Calculated properties

1. Ge3SnS3Te [Amm2]: PBEsol (remark: doubtful: it relaxed to a cell whose proportions differ from the given one's by over 8%) volume 22.5 A^3/atom